First-principles data

Within r²SCAN, RuIrSn₆ (#20) is found to have a formation energy of -0.1 eV/atom. GeNb₂O₅ (#2) was studied in r²SCAN, where its net magnetization equals 0.0 μB per atom. a (001)-oriented TiMnH surface (#129) was studied in r²SCAN, where its specific surface energy equals 1.8 J/m^2. Within HSE, Cs3FeI3Br2F (Pc) is found to have a maximum local magnetic moment of 3.74 μB, a magnetization of 0.00 T and a ferromagnetic stabilization energy relative to the lowest competing magnetic order of -4 meV per magnetic atom.